First-principles data

crystal & symmetry & method & electronic density of states near the Fermi level (within about 0.2 eV) [states/eV per atom] \\
\hline
orthorhombic NbTiC$_2$ & Pmmn & DFT (r2SCAN) & 0.298 \\